DFT results

formula; symmetry; system; method; remark; result
Hf2P; P-62m, #189; -3% biaxial strain in the (0001) plane; PW91; doubtful; density of states N(E) averaged over approximately E_F ± 0.2 eV 0.476 states/eV per atom
Cu2AgCo2; R-3m, #166; -; r²SCAN; -; "density of states N(E) averaged over approximately E_F ± 0.2 eV 0.508 states/eV per atom; spin polarization around the Fermi energy -47.00 %; largest on-site spin moment 1.900 μ_B"
Ti2Hf3N5; R-3m, #166; -; GGA-PBE; -; density of states N(E) averaged over approximately E_F ± 0.2 eV 0.398 states/eV per atom
CeO; Fm-3m, #225; -; PBE+SOC; doubtful; density of states N(E) averaged over approximately E_F ± 0.2 eV 1.600 states/eV per atom